r²SCAN+rVV10 predicts that a free-standing (100) film of 2 cation layers cut from monoclinic (P21/c) HfO2 (bare) (remark: not checked against measurements) has a ⟨q_Bader⟩ of cations in cation layer 1 (surface layer = 1, average of both faces) of 2.55 e.
r²SCAN+rVV10 gives a free-standing (110) film of 6 cation layers cut from tetragonal (P42/nmc) Hf0.5Zr0.5O2 (indexed on a 3.6 × 3.6 × 5.2 Å cell, Hf and Zr in alternate planes, with 1 NH3 taken up on each face per 26 Å² cell) (remark: not checked against measurements; it may have no barrier to the lower form; only metastable) a ⟨q_Bader⟩ of cations in cation layer 1 (surface layer = 1, average of both faces) of 2.62 e, a ⟨q_Bader⟩ of cations in cation layer 2 (surface layer = 1, average of both faces) of 2.67 e and a ⟨q_Bader⟩ of cations in cation layer 3 (surface layer = 1, average of both faces) of 2.67 e.